First-principles data

SnPb$_4$Se$_2$Te$_3$ (I4mm) by MACE-MPA-0 (machine-learned potential) => lowest optical phonon frequency at Γ (imaginary shown as negative) -37.75 cm-1
Zn$_2$SnSb$_2$ (I4cm) by r2SCAN => lowest optical phonon frequency at Γ (imaginary shown as negative) -49.58 cm-1
Ga$_4$Cu$_4$Sr (I4/m) by PET-OMat-S (machine-learned potential) => lowest optical phonon frequency at Γ (imaginary shown as negative) 42.45 cm-1
Zn$_5$S$_2$SeTe$_2$ (R3m) by PET-OMAD-S+D3(BJ) (machine-learned potential) => lowest optical phonon frequency at Γ (imaginary shown as negative) 31.09 cm-1
AlCoRhRu (P3m1) by PBEsol => lowest optical phonon frequency at Γ (imaginary shown as negative) 93.56 cm-1
Ga$_2$GeSe (I$\bar{4}$2d) by PBEsol => lowest optical phonon frequency at Γ (imaginary shown as negative) 62.29 cm-1
CoFe$_5$Hf$_6$ (Immm) by MACE-MPA-0 (machine-learned potential) => lowest optical phonon frequency at Γ (imaginary shown as negative) 78.23 cm-1
Al$_6$Cu$_2$AgNi (Cm) by PET-OMat-S (machine-learned potential) => lowest optical phonon frequency at Γ (imaginary shown as negative) 84.68 cm-1
Al$_4$YMg (Immm) by PBEsol => lowest optical phonon frequency at Γ (imaginary shown as negative) 28.35 cm-1
PtCoGe$_4$ (R$\bar{3}$m) by PET-OMat-S (machine-learned potential) => lowest optical phonon frequency at Γ (imaginary shown as negative) 63.30 cm-1
Al$_3$CuPt (P3m1) by PET-OMAD-S (machine-learned potential) => lowest optical phonon frequency at Γ (imaginary shown as negative) 108.7 cm-1
PbHgO$_3$ (R$\bar{3}$) by MACE-MPA-0 (machine-learned potential) => lowest optical phonon frequency at Γ (imaginary shown as negative) 59.35 cm-1
PdIrNb$_2$ (P4/mmm) by PET-MAD-S 1.6 (machine-learned potential) => lowest optical phonon frequency at Γ (imaginary shown as negative) 95.21 cm-1
AlAg$_8$ (I4/mmm) by EAM (force field) => lowest optical phonon frequency at Γ (imaginary shown as negative) 89.48 cm-1
Cd4HgO5 (C2/m) by MACE-MPA-0 (machine-learned potential) => lowest optical phonon frequency at Γ (imaginary shown as negative) 57.85 cm-1
VCoNi2Si5 (Imm2) by PBEsol => lowest optical phonon frequency at Γ (imaginary shown as negative) 117.8 cm-1
MoCrC (P3m1) by PET-OMat-S (machine-learned potential) => lowest optical phonon frequency at Γ (imaginary shown as negative) 213.8 cm-1
Ag5Al2 (R-3m) by PBEsol => lowest optical phonon frequency at Γ (imaginary shown as negative) 38.85 cm-1
PdRhIr (P$\bar{3}$m1) by PBEsol => lowest optical phonon frequency at Γ (imaginary shown as negative) 59.13 cm-1
Cu2SnCl6 (R3) by SevenNet-l3i5+D3(BJ) (machine-learned potential) => lowest optical phonon frequency at Γ (imaginary shown as negative) 59.13 cm-1
NbK$_2$RbO$_4$ (I$\bar{4}$2m) by PBEsol => lowest optical phonon frequency at Γ (imaginary shown as negative) 63.11 cm-1, relative permittivity ε$_r$ (electronic contribution, averaged over directions) 2.622, directionally averaged long-wavelength refractive index 1.619, Δn (n$_e$ − n$_o$) -0.021
Cu$_6$Ag (R$\bar{3}$) by PBEsol => lowest optical phonon frequency at Γ (imaginary shown as negative) 121.5 cm-1
AsSeCl (P3m1) by rev-vdW-DF2 => lowest optical phonon frequency at Γ (imaginary shown as negative) 106.5 cm-1
Al$_3$GaInSb$_5$ (R3m) by PBEsol => lowest optical phonon frequency at Γ (imaginary shown as negative) 28.45 cm-1